compound; space group; case; method; remark; result
nickel monoaluminide (NiAl); Pm-3m; ruthenium on the aluminum site; r²SCAN; -; "Bader charge of Ru -0.87 e; magnetic moment of Ru 0.0 μB; relaxation volume 1.6 Å³; shortest Ru-Ni distance 2.56 Å; shortest Ru-Al distance 2.78 Å"
L12 ScIr3; Pm-3m; after r2SCAN structural relaxation; LAK; -; "ballistic conductance per area (across the (001) plane) 1.18 ×10¹⁵ S/m²; ballistic conductance per area (across the (110) plane) 1.18 ×10¹⁵ S/m²; ballistic conductance per area (across the (111) plane) 1.17 ×10¹⁵ S/m²"
paratellurite (tellurium dioxide); -; niobium on the tellurium site; HSE06; -; "distance from the Nb atom to its nearest neighbour, O (charge +1) 1.76 Å; displacement of the Nb atom from the lattice site (charge +1) 0.24 Å; distance from the Nb atom to its nearest neighbour, O (charge -1) 1.79 Å; displacement of the Nb atom from the lattice site (charge -1) 0.13 Å"
the reaction CCCCC* → CCC* + C2* on Al/Rh-terminated RhAl(110); -; -; harmonic transition-state theory on r2SCAN+rVV10//rev-vdW-DF2; the same calculation in rev-vdW-DF2 missed its lab check on barriers; "log10 of the forward rate constant in s⁻¹ (200 °C) -4.2; log10 of the forward rate constant in s⁻¹ (300 °C) -1.3; log10 of the forward rate constant in s⁻¹ (400 °C) 0.7; log10 of the backward rate constant in s⁻¹ (300 °C, per site at unit coverages) 1.5"
Sc at the Σ3 (111)[1-10] STGB in bcc Mo; -; areal solute density 1.45 atoms/nm²; RPBE; the same calculation in r2SCAN missed its lab check; segregation energy from its most stable site in bulk Mo (negative if bound) (most stable site) -0.41 eV
amorphous HfO2 with 6.7 OH per nm²; -; "reaction O-H* + Hf(MeCp)2Me(OMe) → O-Hf(MeCp)2(OMe)* + CH4 (Hf(MeCp)2Me(OMe) = methoxo(methyl)bis(methylcyclopentadienyl)hafnium) at a full inhibitor layer of butylphosphonic acid (bound by BuPO3H2 + OH* → PC4H10O3* + H2O; 3.3 per nm²), 1.19 nm² cell"; r2SCAN+rVV10; "a spectator ligand has slipped on or left its metal; an unconfirmed saddle; one patch of a glass that a learned potential made"; "reacting H-C distance at the transition state 1.43 Å; reacting Hf-O distance at the transition state 3.08 Å; reacting O-H distance at the transition state 1.23 Å; reacting Hf-C distance at the transition state 2.40 Å"
pristine (001) facet of C54-type TiSi2; -; "surface Ti atom (bonded to H and 8 Si, and to C of the adsorbate; level with the adsorbate-free surface's top heavy atom) beside reacted Ta(NMe2)5 (split into C8H24N4Ta (on Si and Ti) and C2H6N (on Ti)), surface coverage 0.64 nm⁻²"; r2SCAN on r2SCAN+rVV10 geometries; "the thin slab distorts; the surface is metastable, as it has a lower form; other products may be lower"; "Bader charge of Ti (ground state) 1.24 e; Bader charge of Ti (with the core hole, counting its charge) 0.83 e"
4H-silicon carbide; -; niobium on the carbon site, 4H, Nb_C(k), q = +1, Nb atom relaxed off-site; r²SCAN; -; "distance from Nb to Si (the 3 nearest Si among the neighbors of Nb and of its starting site) 2.30 Å; stretching force constant between Nb and Si (the 3 nearest Si among the neighbors of Nb and of its starting site) 15.7 eV/Å²; distance from Nb to C (the nearest C among the neighbors of Nb and of its starting site) 2.30 Å; stretching force constant between Nb and C (the nearest C among the neighbors of Nb and of its starting site) 8.5 eV/Å²; distance from Nb to Si (the 4th nearest Si among the neighbors of Nb and of its starting site) 2.66 Å; stretching force constant between Nb and Si (the 4th nearest Si among the neighbors of Nb and of its starting site) 5.2 eV/Å²"